Computed values

r2SCAN+rVV10 predicts that Fe4CoNiPd2Al8 (No. 123) has an atomic volume of 13 Å³/atom.

r2SCAN+rVV10 predicts that CrZn3P4 (No. 14) has a highest magnetic moment on any atom of 2.58 μ_B, a saturation magnetization of 0.00 T, an absolute spin polarisation at the Fermi level of 0.00 % and a magnetic energy difference ΔE = E_other − EFM (lowest-energy other order) of -156 meV per magnetic atom.

r2SCAN+rVV10 predicts that Y2TiSnO6 (No. 11) has an atomic volume of 14 Å³/atom.

DFT-r2SCAN gives Mn3Al2Si (C2/m) (no spin) a ρ_calc of 5.82 g/cm3, an E_coh per atom of 3.56 eV/atom and a D(EF) of 0.679 per eV per atom.

the RPA on the spins' coupling (on r2SCAN+U's orbitals) gives SrSnTc2O6 (No. 146) a RPA energy gain of ferromagnetic over antiparallel alignment of -313 meV per magnetic atom and a RPA cation–anion–cation exchange constant of -52.2 meV.

r2SCAN+rVV10 gives Y2CoSe2F4 (P-3m1) a highest magnetic moment on any atom of 2.50 μ_B, a saturation magnetization of 0.00 T and a magnetic energy difference ΔE = E_other − EFM (lowest-energy other order) of -5 meV per magnetic atom.

r2SCAN+U predicts that Cu2FeRh3O7 (R3m) has a modulus of elasticity of 144 GPa.

DFT-r2SCAN gives Nb4Cr3Cu3 (No. 164) an E_form of 0.1 eV/atom.